DFT results

Compound & Space group & Method & Valence-band separation E$_{v1}$ − E$_{v2}$ [eV] \\
\hline
orthorhombic lithium zinc vanadium oxide LiZnVO4 & Imma, No. 74 & r2SCAN & 0.09 \\
C$_7$H$_8$Br$_2$ & P$\bar{1}$ & r2SCAN+rVV10 & 0.04 \\